First-principles data

Formula; Symmetry; System; Theory; Remark; Result
monoclinic FeNi₄; C2/m; -; MACE-MPA-0 (machine-learned potential); -; mean atomic volume 11 Å3/atom
CrTaO4; I41md; (110) surface, 7.0 Å film; r2SCAN+rVV10; -; magnetization M 0.5 μB/atom
tetragonal Hf₂ZrCN₂ (1 1 0) surface; I4mm; 4.5 Å thick film; r2SCAN; -; vacuum work function 2.5 eV
HfSnS2Se2; P3m1; neutral S vacancy (next to 3 Hf), 24-atom cell; PBE; doubtful: the moment doesn't fit the electron count, so bands are partly filled on this k-mesh; "total magnetic moment per cell 1.489 μ_B; highest spin moment of any atom 0.441 μ_B"